Computed values

compound & space group & method & mean atomic volume [Å^3/atom] \\
\hline
In9Co4Sc11 & Cmmm, #65 & DFT (r2SCAN) & 20 \\
Sc2ZrSnN & P4/mmm & DFT (r2SCAN) & 18 \\
SrMgCr(PO4)2 & P-1 & r2SCAN+U & 12 \\
Cr2Na2AsS6 & C2/m, #12 & DFT (r2SCAN) & 20 \\
USr2K3Se6 & C2/m, #12 & r2SCAN+rVV10 & 31 \\
NbRu6Al5 & Cmmm & DFT (r2SCAN) & 14 \\
Cd2BaF7 & I4/mmm, #139 & DFT (r2SCAN) & 14 \\
Ga7Au4La3 & C2/m, #12 & DFT (r2SCAN) & 21 \\